{"compound": "HCl-exposed β-Si3N4(0001) with 6.0 OH/nm² and 6.0 NH/nm², after 4.0 HCl/nm² had adsorbed", "system": "removal of one surface atom as NH3(g), 1.50 nm² supercell", "method": "rev-vdW-DF2//r²SCAN+rVV10", "remark": "not checked against measurements; a rebuilt layer, which a real surface needn't reach; an upper bound; the starting surface has a lower form", "removal energy (at the easiest site found, with any ligands taken from the surface) [eV]": 1.68}
{"compound": "gaseous MoO2", "system": "name: molybdenum dioxide", "method": "G0W0@ωB97X-D3(BJ)//ωB97X-D3(BJ)", "remark": "not checked against measurements", "binding energy of occupied level 13 (counted from the highest, with levels of like energy grouped) [eV]": 27.6, "binding energy of occupied level 14 (counted from the highest, with levels of like energy grouped) [eV]": 28.0}
{"compound": "interstitial fluorine near the interface between amorphous Al2O3 and the underlying amorphous InGaZnO4", "system": "d = 0.2 Å from interface 1 into a-Al2O3, bonding: 2 Al (q = +1), 3 Al (q = -1)", "method": "r²SCAN", "remark": "one site in one model; one charge is only metastable; the glass itself may hold the carrier; includes a wider rearrangement of the stack; involves a charge at which the stack's own anions bond to each other; the defect moves or rebonds away from this site; the same calculation in HSE06 missed its lab check", "transition level above valence band of amorphous InGaZnO4 (+1/0) [eV]": 0.22, "transition level above valence band of amorphous InGaZnO4 (+1/-1) [eV]": 0.15}
{"compound": "diamond cubic elemental silicon", "space_group": "Fd-3m, No. 227", "system": "substitutional In dopant complexed with a substitutional In dopant, M_tot = 0 μ_B at q = 0, M_tot = 1 μ_B at q = -1", "method": "HSE06", "remark": "such barriers missed their lab check, and real ones can be far lower", "Marcus capture barrier (electron capture at charge 0) [eV]": 0.03, "Marcus capture barrier (hole capture at charge -1) [eV]": 0.52}
{"compound": "c-diindium trioxide", "system": "C dopant on an O site, M_tot = 0 μ_B at q = +6, M_tot = 1 μ_B at q = +5", "method": "r²SCAN", "remark": "it has rearranged away from the named sites; one charge is never the lowest (negative U); an unsure charge correction; such energies were too low in their lab check", "vertical photoionization energy (electron release from charge +5) [eV]": 1.55}
{"compound": "a-In–Ga–Zn–O with cation ratio In:Ga:Zn = 1:1:4", "system": "O atom (neighbours Zn at 1.84 Å (which has 3 O), Zn at 1.96 Å (5 O), In at 2.13 Å (5 O)), no defects, quench #5, broadening = 1 eV, energy calibrated to expt. ZnO peak", "method": "LAK with a full core hole on r²SCAN geometries", "remark": "such values missed their lab check; a learned potential made the glass", "onset of the O K-edge absorption (where the cross-section reaches 0.25 Mb) [eV]": 531.31, "centroid of the O K-edge absorption (over 528 to 548 eV) [eV]": 538.13, "peak energy of the O K-edge absorption (1st of 3 peaks) [eV]": 533.3, "peak energy of the O K-edge absorption (2nd of 3 peaks) [eV]": 537.8, "peak energy of the O K-edge absorption (3rd of 3 peaks) [eV]": 543.3}
{"compound": "cubic MgZn3Se4", "space_group": "P-43m, No. 215", "system": "C dopant on a Se site, alloy with an ordered atomic arrangement", "method": "r²SCAN with HSE06 band edges", "remark": "the host's gap may be too narrow", "transition level above valence band (+1/0) [eV]": 0.43, "transition level below conduction band (+1/0) [eV]": 2.21, "transition level above valence band (0/-1) [eV]": 0.69, "transition level below conduction band (0/-1) [eV]": 1.95, "transition level above valence band (-1/-2) [eV]": 1.95, "transition level below conduction band (-1/-2) [eV]": 0.69}
{"compound": "hexagonal lanthanum sesquioxide", "system": "Y dopant on a La site complexed with an Y dopant on a La site, charge -1, spin 1/2, about C1 symmetry, nucleus: La with 7 O at 2.35 to 2.89 Å, with the most spin", "method": "DD-PBE0 on HSE06 geometries", "remark": "the defect's images may have set the spin's place", "net spin on the atom (in its Voronoi cell) [electrons]": 0.102}
{"compound": "gaseous Re(OH)", "system": "name: hydroxorhenium", "method": "binary-encounter-Bethe (BEB) theory on G0W0 levels//ωB97X-D3(BJ)", "remark": "not checked against measurements", "total electron-impact ionization cross section at 50 eV [Å²]": 8.83, "total electron-impact ionization cross section at 70 eV [Å²]": 9.01, "total electron-impact ionization cross section at 100 eV [Å²]": 8.62, "total electron-impact ionization cross section at 200 eV [Å²]": 6.81, "total electron-impact ionization cross section at 500 eV [Å²]": 4.02, "total electron-impact ionization cross section at 1000 eV [Å²]": 2.45}
{"compound": "cubic InAl3P4", "space_group": "P-43m, No. 215", "system": "interstitial Ar atom, alloy with an ordered atomic arrangement", "method": "DD-RSH-CAM", "distance from the Ar atom to its nearest neighbour, Al (charge +2) [Å]": 2.47, "distance from the Ar atom to its nearest neighbour, Al (charge 0) [Å]": 2.55}
{"compound": "a-In–Ga–Zn–O with cation ratio In:Ga:Zn = 2:1:2", "system": "O atom (bonded to 2 In, 1 Ga and 1 Zn; 2.84 Å from the defect) at an O vacancy with one H 3.5 Å away (charge -1; as H on metal; the missing O was bonded to 2 In and 1 Zn; the metals nearest to the vacant site are In at 1.6 Å, Zn at 1.7 Å, Zn at 1.8 Å, In at 3.6 Å and Zn at 4.0 Å)", "method": "LAK on r²SCAN geometries", "remark": "such values missed their lab check; a learned potential made the glass; metals trap two of the electrons, and in HSE06 such forms are almost never as stable as charge +1; the sign means little, as η is near 1", "quadrupole coupling C_Q of ¹⁷O [MHz]": 1.93}
{"compound": "the transition state of the gas-phase oxidative addition TaHCp2 + SiH4 → TaH2(SiH3)Cp2", "system": "triplet path, step 1 of 2", "method": "ωB97X-D3(BJ)", "magnitude of the imaginary frequency [cm-1]": 278, "H-Si distance (additional bond between the two reactants) [Å]": 2.06, "H-Si Mayer bond order (additional bond between the two reactants)": 0.19, "total Hirshfeld charge on the first reactant's atoms [e]": 0.21, "net spin population on the first reactant's atoms": 1.69}
{"compound": "a 4-atom Mn cluster on Pt(111)", "system": "lowest flat-lying form", "method": "r²SCAN+rVV10", "shortest Mn-Mn distance within the cluster [Å]": 2.91, "shortest distance to a surface Pt atom [Å]": 2.52, "net Bader charge on the cluster [e]": 2.74, "net Hirshfeld spin moment on the cluster [μB]": 0.1, "adhesion energy against the free cluster frozen in this shape (positive if bound) [eV]": 13.50}
{"compound": "Ni", "space_group": "Fm-3m", "system": "Co on Ni's site next to a vacancy of Ni, in the lowest form on its migration path", "method": "PBEsol", "remark": "a rival form or path lies close; the same calculation in RPBE missed its lab check", "isotropic principal value of the elastic dipole (positive if it expands the crystal) [eV]": -5.4}
{"compound": "one Ni adatom at the A step of Hf(0001), the step with a square microfacet", "method": "transition-state theory on PBEsol", "remark": "the same calculation in r2SCAN+rVV10 missed its lab check on barriers; the prefactor is assumed, and may be tenfold off", "rate per path of descending the step by exchange (25 °C) [s⁻¹]": 6.1, "rate per path of descending the step by exchange (100 °C) [s⁻¹]": 1400, "rate per path of descending the step by exchange (250 °C) [s⁻¹]": 660000, "rate per path of descending the step by exchange (400 °C) [s⁻¹]": 2e+07}
{"compound": "initially bare Mo(110), then modified (added N: 4.8 per nm²)", "system": "recoil ejection of Mo from the surface, kick along the outward normal to the Mo atom, which has 10 Mo-Mo and 2 Mo-N bonds to the surface and lies 0.94 Å below the highest atom, 0.84 nm² cell at 0 K", "method": "r²SCAN", "remark": "this method missed its lab check on differences between elements' cohesive energies", "frozen-atom removal energy (to take neutral Mo far away with every atom frozen) [eV]": 8.57}
{"compound": "amorphous oxide of In and Zn in the atomic ratio 5:1", "system": "O atom (neighbours In at 2.15 Å (which has 5 O), In at 2.17 Å (6 O), In at 2.18 Å (5 O), Zn at 2.24 Å (5 O)), no defects, quench #1, broadening = 1 eV, energy calibrated to expt. ZnO peak", "method": "r²SCAN with a full core hole", "remark": "not checked against measurements; a learned potential made the glass", "peak cross-section of the O K-edge absorption (1st of 3 peaks) [Mb]": 0.95, "peak cross-section of the O K-edge absorption (2nd of 3 peaks) [Mb]": 0.84, "peak cross-section of the O K-edge absorption (3rd of 3 peaks) [Mb]": 0.60}
{"compound": "a-In–Ga–Zn–O with cation ratio In:Ga:Zn = 1:3:2", "system": "O atom (bonded to 1 In, 1 Ga and 2 Zn at 1.87 to 2.32 Å), quenched structure 8, no defects", "method": "r²SCAN with semicore states", "remark": "such values missed their lab check; a learned potential made the glass; the sign means little, as η is near 1", "quadrupole coupling C_Q of ¹⁷O [MHz]": -2.11}
{"compound": "3C-SiC", "space_group": "F-43m", "system": "Pt on C's site, charge +2", "method": "HSE06 (partly with r²SCAN force constants) + T-matrix", "remark": "not checked against measurements; the defect's scattering is probably a little low; a charged defect's resonance can depend on the cell's size; from a small supercell, whose images affect the defect strongly", "lowest resonant phonon-scattering frequency (sharp or broad, from the scattering phase shifts) [THz]": 2.5}
{"compound": "sphalerite-type cadmium(II) telluride", "system": "Te vacancy complexed with a Te vacancy, charge 0, atom: Te with 4 Cd at 2.81 to 2.99 Å, 4.5 Å from the defect", "method": "HSE06 ΔSCF on r²SCAN geometries", "remark": "such values missed their lab check, which had only other elements", "core-level Te 3d binding-energy shift (relative to the perfect crystal) [eV]": -0.22}
{"compound": "amorphous oxide of Ga and Zn in the atomic ratio 5:1", "system": "O atom (of a hydroxyl; neighbours Ga at 1.85 Å (which has 4 O), Zn at 2.01 Å (5 O); H at 0.966 Å; 0.97 Å from the defect) at interstitial H (charge +1; as a hydroxyl; nearest metals Ga at 2.5 Å, Zn at 2.6 Å, Ga at 2.8 Å, Ga at 3.4 Å and Zn at 3.5 Å), convolved with a 1 eV broadening function, energies calibrated on the observed peak of ZnO", "method": "r²SCAN with half a core hole", "remark": "such values missed their lab check; a learned potential made the glass; includes a lasting rearrangement of the glass", "onset of the O K-edge absorption (where the cross-section reaches 0.25 Mb) [eV]": 534.09, "centroid of the O K-edge absorption (over 528 to 548 eV) [eV]": 540.53, "peak energy of the O K-edge absorption (1st of 4 peaks) [eV]": 538.4, "peak energy of the O K-edge absorption (2nd of 4 peaks) [eV]": 540.2, "peak energy of the O K-edge absorption (3rd of 4 peaks) [eV]": 542.5, "peak energy of the O K-edge absorption (4th of 4 peaks) [eV]": 546.9}
{"compound": "pseudomorphic Si/Si0.75Ge0.25(001)", "system": "Si atom (bonded to 4 Si at 2.36 to 2.37 Å; 2.9 Å from the defect's centre; 2.0 Å into the Si from the interface) at interstitial H (charge -1; 1.9 Å into the Si from the interface) in a stack", "method": "HSE06 ΔSCF", "remark": "atoms' shifts narrowly missed their lab check; one small model of the interface; the frozen core made Si's shifts 12% too large in test molecules", "core-level Si 2p binding-energy shift (relative to the same atom without the defect) [eV]": -0.30}
{"compound": "amorphous LaAlO3", "system": "one Ar atom, at one cell's bottleneck, in a ring of 4 Al, 2 La and 6 O atoms, centred 1.13 Å from the nearest atom of the undisturbed glass, closest contact Ar to O 2.59 Å", "method": "r²SCAN on r²SCAN+rVV10 geometries", "remark": "not checked against measurements; a learned potential made the glass; bonds of the glass change", "barrier to permeation (highest point of the easiest path through the glass, relative to the free gas) [eV]": 3.90}
{"compound": "monoclinic HfO2", "space_group": "P21/c", "system": "Nb on Hf's site, charge 0, spin 1/2, about C1 symmetry, nucleus: Hf with 7 O at 2.04 to 2.24 Å, 3.41 Å from the atom with the most spin", "method": "HSE06", "net spin on the atom (in its Voronoi cell) [electrons]": 0.006, "net s spin on the atom (in its PAW sphere) [electrons]": 0.001, "net d spin on the atom (in its PAW sphere) [electrons]": 0.005}